DFT results

compound; space group; system; method; remark; result
O2 adsorbed on Ru(0001) precovered with 0.6 cymene per nm²; -; 1.59 nm² cell, cymene: p-cymene; rev-vdW-DF2; "this method missed its lab check on clean surfaces; an adsorbed state may be short-lived"; energy of adsorption (negative = exothermic) -2.20 eV
vacuum-separated Hf0.5Zr0.5O2 (100) slab containing 6 cation planes and constructed from the antipolar orthorhombic structure (space group Pbca); -; planes indexed in a 10.0 × 5.2 × 5.1 Å lattice, alternating hafnium and zirconium planes, NH replacing oxygen at 1 site(s) per 27 Å² on each face; r2SCAN+rVV10; "not checked against measurements; sensitive to the arrangement of H; the k-mesh can miss a band edge"; "VBM depth below the mean vacuum level of the two faces 5.75 eV; E_vac − E_CBM averaged over both faces 2.60 eV; theoretical bandgap energy (counting any surface states) 3.15 eV"
P42/mnm SnO2 with [Sb_Sn] = 1.1×10²¹ cm⁻³ (4.17% of Sn sites); -; periodically doped with neutral impurities, r2SCAN cell parameters from before doping, excluding SOC; r2SCAN; the same calculation in HSE06 missed its lab check; theoretical bandgap shift upon doping, measured between the host-like band edges -0.132 eV
gaseous MnO(OH)2⁺; -; triplet, cation of: dihydroxooxomanganese; ωB97M-V//ωB97X-D3(BJ); "the singlet is spin-contaminated, so the true gap is probably about twice this; a ground state's spin is unsure; spin-contaminated"; triplet-to-singlet electronic energy change 0.38 eV
cubic CoAl; Pm-3m, No. 221; free-standing (110) nanofilm (thickness 1.8 nm), 9-layer slab; r2SCAN on rescaled PBEsol geometries; this method missed its lab check on elements' work functions; work function 4.94 eV
rhombohedral ZnInGaO4; R3m, No. 160; As replacing In (AsIn), ordered structure, neutral defects, concentration 1 × 10²⁰ cm⁻³, directionally averaged; PBEsol (partly with r2SCAN force constants) + T-matrix and Boltzmann transport; "the same calculation in r2SCAN missed its lab check; the real, disordered material conducts heat much less well; probably a little high, from the phonon mesh"; "loss of lattice thermal conductivity (LTC) at 300 K 17 %; Δ(1/κ) at 300 K 9.0 m K/kW"
Ti2AlN MAX phase; -; at the r2SCAN equilibrium geometry; r2SCAN + Boltzmann transport with a constant relaxation time; this method missed its lab check on Hall coefficients for a constant mean free path; "ordinary Hall effect (OHE) coefficient in a weak a-axis magnetic field at 295 K (negative for electrons) -2.29 ×10⁻¹⁰ m³/C; ordinary Hall coefficient R0 in the low-field limit (T = 295 K, H ∥ c, negative for electrons) -2.54 ×10⁻¹⁰ m³/C; directionally averaged low-field Hall coefficient R0 at T = 295 K -2.37 ×10⁻¹⁰ m³/C"
gas-phase ion-pair formation e⁻ + Y(MeCp)2 → Y(MeCp)⁺ + MeCp⁻ + e⁻; -; -; ωB97M-V//ωB97X-D3(BJ); not checked against measurements; 0 K thermochemical threshold energy 7.91 eV
acetic acid adsorbed on Mo(110), with half a layer of O in threefold hollows (2×1); -; coverage 0.89 per nm², intact; vdW-DF2; not checked against measurements; adsorption energy, defined as E(adsorbate/surface) − E(surface) − E(free adsorbate) -1.00 eV
CH4* → CH3* + H* on Rh(111) precovered with 4.0 CH/nm²; -; surface cell area 1.01 nm²; harmonic transition-state theory on RPBE//rev-vdW-DF2; -; "log10(kf/s⁻¹) at 200 °C 2.3; log10(kf/s⁻¹) at 300 °C 3.7; log10(kf/s⁻¹) at 400 °C 4.8; 300 °C reverse rate constant per site at unit coverages, log10(k/s⁻¹) 8.8; log10 of the unblocked reaction probability per gas-surface encounter at 300 °C (no blocking by the layer) -9.7"
bare MgO(100); -; B atom (bonded to 3 Cl, and to O of the surface) of intact adsorbed BCl3, coverage 0.71 per nm²; HSE06 ΔSCF on r2SCAN+rVV10 geometries; "not checked against measurements; a bond of the surface opens"; ΔBE(B 1s) vs. gas-phase BCl3 (reference B bonded to 3 Cl) -2.70 eV
gas-phase reaction Pt(triaz)2 → Pt(triaz) + triaz; -; triaz: 1,3-diisopropyltriazenido; a collision-limit estimate on ωB97M(2)//PBE0-D3(BJ); not checked against measurements; "common logarithm of an upper bound on the high-pressure-limit rate constant in s⁻¹ at 200 °C -28.8; common logarithm of an upper bound on the high-pressure-limit rate constant in s⁻¹ at 300 °C -19.8; common logarithm of an upper bound on the high-pressure-limit rate constant in s⁻¹ at 400 °C -13.5"
a regular O atom near the interface of amorphous Al2O3 on amorphous InGa3Zn2O8; -; 0.3 Å into the amorphous InGa3Zn2O8 from interface 1, total charge +1, reaction: O-H → H on another O, sought towards the channel's middle; r2SCAN; "one path at one site in one model; only H's modes are counted; not checked against measurements"; "zero-point energy contribution to the forward reaction barrier for hydrogen (¹H) -0.134 eV; ΔE_ZPE‡ (forward, D) -0.095 eV; ΔZPE of the reverse barrier with hydrogen -0.132 eV; zero-point correction to the reverse barrier with deuterium -0.093 eV; zero-point energy of the products minus that of the reactants, with hydrogen -0.002 eV; ΔE_ZPE (reaction, D) -0.002 eV"
CaBe2Ge2-type SrPt2As2; -; at the r2SCAN equilibrium geometry; r2SCAN + Boltzmann transport with a constant mean free path; "this method missed its lab check; so anisotropic that a polycrystal's value can lie far from the mean"; "single-band carrier concentration at 295 K from the absolute value of the mean RH 2.76 ×10²² cm⁻³; Hall mobility at 295 K divided by the mean free path in nm 1.42 cm2/V·s"
SiH2I2* → SiHI2* + H* on the Ni/Si-terminated NiSi(010) surface (lattice parameters b < a < c); -; -; r2SCAN+rVV10//rev-vdW-DF2; the same calculation in rev-vdW-DF2 missed its lab check; "barrier height from the adsorbed reactant to the transition state 0.09 eV; TS energy vs. gas-phase reactant -1.39 eV"
ZnO; -; La replacing Zn (LaZn), 1×10²⁰ cm⁻³ of defects in the +1 charge state, neglecting phonon-carrier scattering; PBEsol (partly with r2SCAN force constants) + T-matrix and Boltzmann transport; "the same calculation in r2SCAN missed its lab check on dopants that give free carriers; the defect's scattering is probably a little low; the longest shear waves are probably too slow"; "mean defect scattering rate of 0.5 THz phonons 0.26 ns⁻¹; mean defect scattering rate of 1 THz phonons 6.6 ns⁻¹"